First-principles data

At the DFT-PBEsol level, SrMgS2O8 (P-3m1, trigonal) shows an incompressibility of 72 GPa.
At the PET-OMat-S (machine-learned potential) level, MgYPd4 (F-43m, cubic) shows an incompressibility of 119 GPa.
According to DFT-PBEsol, ScZrIr2 (P4/mmm, tetragonal) has an incompressibility of 186 GPa.
At the DFT (LDA) level, MgGeAsP (I2_12_12_1, orthorhombic) shows an incompressibility of 66 GPa.
At the DFT-HSE06 level, Al3BAs3Sb (P3m1, trigonal) shows an incompressibility of 75 GPa.
At the PET-OMAD-S (machine-learned potential) level, rock-salt HfC (Fm-3m) shows an incompressibility of 227 GPa. In the lab, it shows a bulk modulus of 241 GPa (298 K).
At the PET-OMat-S (machine-learned potential) level, ordered BeSe0.4Te0.6 (I-4m2, tetragonal) shows an incompressibility of 61 GPa.
At the PET-MAD-S 1.6 (machine-learned potential) level, ScZnGa2 (R-3m, rhombohedral) shows an incompressibility of 82 GPa.